Computed values

At the PBE0-D3(BJ)//ωB97X-D3(BJ) level, the gas-phase dissociative ionization e⁻ + AlHMe2 → AlHMe + CH3⁺ + 2 e⁻ (remark: not checked against measurements) shows a thermochemical threshold at 0 K of 13.37 eV.
At the r²SCAN-D4//ωB97X-D3(BJ) level, the dissociative (e,2e) reaction of gas-phase NbOF2 leading to neutral NbOF and the F⁺ ion (remark: not checked against measurements) shows a thermochemical threshold at 0 K of 23.92 eV.
According to r²SCAN-D4//ωB97X-D3(BJ), the gas-phase dissociative ionization e⁻ + GeMe2I → GeMeI⁺ + CH3 + 2 e⁻ (remark: not checked against measurements) has a thermochemical threshold at 0 K of 10.00 eV.
At the B2GP-PLYP-D3(BJ)//ωB97X-D3(BJ) level, the gas-phase dissociative ionization e⁻ + c-C4H2F6 → C4H2F5⁺ (SMILES F[C]1CC(F)(F)C1(F)F) + F + 2 e⁻ (parent molecule: 1,1,2,2,3,3-hexafluorocyclobutane) (remark: this method's mean absolute error is over its lab check's limit) shows a thermochemical threshold at 0 K of 13.90 eV.